First-principles data

Calculations on the neutral O interstitial (O_i) in calcium scandium platinum silicide (Ca2ScPt4Si3) (C222) (30-site supercell) with HSE06 (remark: doubtful: the average over energy may be far from the value at the Fermi level itself, and can even change the other way) yield a density of electronic states g(E) within roughly 0.4 eV on either side of the Fermi level of 0.387 states/eV per atom. With r2SCAN+D3(BJ), we obtain for a neutral F interstitial in ZnIn5Te8 (C2) (28-atom cell) a density of electronic states g(E) within roughly 0.4 eV on either side of the Fermi level of 0.288 states/eV per atom. With PBEsol, we obtain for epsilon-Cu3Sn (Pmmn) a density of electronic states g(E) within roughly 0.4 eV on either side of the Fermi level of 0.264 states/eV per atom. Calculations on a neutral missing Zr atom (VZr) in ZrRuPdGa intermetallic (I-4m2) (32-site supercell) with PBEsol yield a density of electronic states g(E) within roughly 0.4 eV on either side of the Fermi level of 0.433 states/eV per atom.